First-principles data

[HSE06] GeZr2S3Se3 (#156): computed band gap Eg = 0.6 eV
[r²SCAN] ZnBeGe2As4 (#82): lowest ω_opt(Γ) (< 0 if imaginary) = 90.49 1/cm